crystal  symmetry  system  functional  remark  result  observed
Ti2In  I4/mmm  -  r²SCAN  -  volume per atom 18.6 Å³ per atom  -
TiCl2  Fm-3m  -  GGA-PBE  -  highest spin magnetic moment among all atomic sites 1.442 μB  -
hexagonal close-packed lutecium  -  biaxially strained by +2% in the (0001) plane  r²SCAN  without LO-TO splitting  highest Γ-point phonon frequency 129 cm-1  -
cubic boron monoarsenide  F$\bar{4}$3m  under uniaxial strain of +1.6% in the [001] direction  GGA-PBEsol  -  mass per unit volume 5.201 g/cm3; average nearest-neighbour interatomic distance 2.072 Å; shortest As nearest-neighbour distance 2.072 Å; distance from As to its farthest first-shell neighbor 2.072 Å; average transverse strain -0.310 %  unstrained BAs (zincblende, F-43m): density = 5.22 g/cm³ (300 K)